compound & space group & case & functional & remark & specific surface energy [J/m²] \\
\hline
Cs$_{2}$Sb$_{2}$Al$_{2}$O$_{7}$(10-11) surface & P-3m1 & 8.7-Å-thick slab & DFT (LDA) & - & 1.0 \\
MoNb$_{2}$HfC$_{4}$(010) surface & C2/m & 6.3-Å-thick slab & DFT-PBEsol & - & 3.2 \\
SnPt$_{5}$(100) surface & Cmmm & 10.0-Å-thick slab & DFT-HSE06 & doubtful: it includes the strain energy of another functional's geometry & 1.7 \\
AlPdSr$_{2}$(11-20) surface & R3m & 13.1-Å-thick slab & DFT-r2SCAN & - & 0.6 \\
Fe5Ga & Cmmm & (100) surface, 7.8 Å film & HSE12 & doubtful: it includes the strain energy of another functional's geometry & 1.9 \\
Mg2Sc2Pt3 & R-3m & (10-11) surface, 11.6 Å film & DFT-r2SCAN & - & 1.5 \\
Co6GaAl5 & Cmmm & (010) surface, 6.0 Å film & MACE-MPA-0 (machine-learned potential) & - & 2.1 \\
Cu$_{3}$YP$_{2}$(11-20) surface & P-3m1 & 5.9-Å-thick slab & r2SCAN+rVV10 & - & 1.4 \\